First-principles data

PBEsol predicts that As substituting for Ge in thortveitite-type Sc2Ge2O7 (C2/m) (1 in 8) (remark: doubtful: two programs disagree under PBEsol) has a substitutional energy of 2.8 eV. optB88-vdW predicts that Zr at the Sc position (Zr_Sc) (14-fold site) in Ru₄VSc₃ (P4/mmm, tetragonal) (substituted fraction x = 1/12) (remark: doubtful: it includes the strain energy of another functional's geometry) has a substitutional energy of -0.2 eV. TM gives Zr at the Pd position (Zr_Pd) in B20 AlPd (substituted fraction x = 1/16) (remark: doubtful: it includes the strain energy of another functional's geometry) a substitutional energy of 2.3 eV. AM05 gives Se at the S position (Se_S) (site 1 of 2) in AlGaS₃ (R32, rhombohedral) (substituted fraction x = 1/24) (remark: doubtful: it includes the strain energy of another functional's geometry) a substitutional energy of 0.4 eV.